Calculated properties

Crystal & Symmetry & System & Method & Remark & Result \\
\hline
tetragonal (P42/nmc) ZrO2 with Ba on 6.25% of the cation sites and Ta on 12.5% of the cation sites & - & stress-free, one quasi-random Zr26Ta4Ba2O64 cell & DFT-r2SCAN & not checked against measurements; the tetragonal cell is distorted, and is tetragonal only on average & tr(ε$_∞$)/3 5.09 \\
GaP (F-43m) with Cd on 6.25% of the Ga sites (1.5×10²¹ cm⁻³) & - & periodic array of neutral dopants, at the undoped r2SCAN lattice, no spin-orbit coupling & HSE06 on r2SCAN geometries & not checked against measurements & hole Fermi energy measured down from the top of the valence band 0.296 eV; energy difference between the conduction band edge and the Fermi level (E$_c$ − E$_F$) 2.473 eV \\
amorphous In-Ga-Zn-O (In:Ga:Zn = 1:3:6) & - & O atom (bonded to 1 Ga and 3 Zn; 3.83 Å from the defect) at an O vacancy (charge +2; the missing O was bonded to 1 Ga and 2 Zn; nearest metals Zn at 2.3 Å, Zn at 2.4 Å, Zn at 2.9 Å, Ga at 3.0 Å and Ga at 3.1 Å) & LAK on r2SCAN geometries & such values missed their lab check; a learned potential made the glass; includes a lasting rearrangement of the glass & C_Q (e²qQ/h) of ¹⁷O -4.40 MHz \\
hafnium carbide & #225 & yttrium diffusing by the vacancy mechanism, on the Hf sublattice, in a pair with one Hf vacancy & DFT-r2SCAN & - & QTAIM (Bader) net atomic charge of Y at the saddle point 1.72 e; m_Y at the TS 0 Bohr magnetons; defect relaxation volume in the saddle-point configuration 11.1 Å3; shortest Y-C interatomic distance at the saddle point 2.37 Å \\